Computed values

crystal & method & adatom–Ni bond length (shortest) at the most stable site [Å] & vertical adatom height in the most favourable adsorption site, referenced to the clean surface's outermost atom [Å] & Bader charge in the ground-state adsorption site [e] & magnitude of the adatom's Hirshfeld magnetic moment (spin only) at the lowest-energy site [μB] \\
\hline
Nb adatom on Ni(100) & RPBE & 2.33 & 1.51 & 0.83 & 0.33 \\